## Pb2Sn4Se3Te3 (P2/m), neutral Se-on-Pb antisite (next to 4 Se and 2 Te), 24-atom cell, from the pure elements
DFT (PBEsol) results
formation energy: 1.82 eV

## chalcopyrite AgAlSe₂ (#122), Sn_Al, substituted fraction x = 1/8
DFT (PBE) results
substitution energy: 1.91 eV

## ZrVNi4 (C2/m)
PET-OMat-S (machine-learned potential) results
remark: without LO-TO splitting
highest zone-center phonon frequency: 288 cm-1

## Sr2AgO4 (I4/mmm), (001) surface, 12.5 Å film
SevenNet-l3i5 (machine-learned potential) results
surface energy: 0.55 J/m2

## In2GaAlAs4 (R3m), neutral As-on-In antisite (site 1 of 2), 32-atom cell
DFT (r2SCAN) results
net spin moment of the cell: 0.076 μB
largest spin moment on one atom: 0.016 μB

## CaIn₂ (#63), Pb_In, doped with 25% lead and biaxially strained by +1% in the (101̄0) plane
DFT-LDA results
density of states within about 0.4 eV of the Fermi level: 0.410 states/eV per atom

## Pb₂MgSeTe₂ (#156), In_Pb (next to 6 Te), substituted fraction x = 1/8
DFT (PBE) results
remark: doubtful: it includes the strain energy of another functional's geometry
substitution energy: 0.46 eV

## ZrSn₃S₄Se₄ (#156), Bi_S (site 1 of 4), substituted fraction x = 1/12
hybrid DFT (HSE06) results
computed gap between filled and empty levels: 0.000 eV

## ordered GaSe₀.₅S₀.₅, neutral S_Se in a sheet, 48-atom supercell, referenced to the pure elements
MACE-MPA-0 (machine-learned potential) results
formation energy: -0.12 eV

## Zr₃NbC₄(112̄0) slab (#166), 8.2 Å thick
SevenNet-0 (machine-learned potential) results
surface energy: 2.97 J/m2

## In5GaAs2PSb3 (Pm)
PET-MAD-S 1.6 (machine-learned potential) results
bulk modulus: 51 GPa

## chalcopyrite CdGeAs₂(110) slab (#122), 8.6 Å thick
DFT (r2SCAN) results
surface energy: 0.57 J/m2

## ilmenite MgSnO₃, Sb_Mg, substituted fraction x = 1/8
PET-OMat-S (machine-learned potential) results
substitution energy: 5.06 eV

## delafossite PdCoO₂(112̄0) slab (#166), 7.2 Å thick
DFT (PBE) results
density of states within about 0.2 eV of the Fermi level: 0.548 states/eV per atom

## half-Heusler VCoSb, W_V, substituted fraction x = 1/8
SCAN results
remark: doubtful: it includes the strain energy of another functional's geometry
substitution energy: 1.36 eV

## TiSiN₂O(010) slab (#9), 8.7 Å thick
hybrid DFT (HSE06) results
computed smallest direct gap: 2.951 eV